{"formula": "Mg4TeSe2S", "sg": "P-4m2, tetragonal", "xc": "DFT-r2SCAN", "elastic shear modulus [GPa]": 17, "Young's modulus of elasticity [GPa]": 45}